## C₂I₄O₂Pt₂ [C2/c], (010) plane strained biaxially by +1.6%, remaining dimensions unchanged
HSE06+D3(BJ) results
remark: doubtful
mean electron effective mass: 1.84 m_e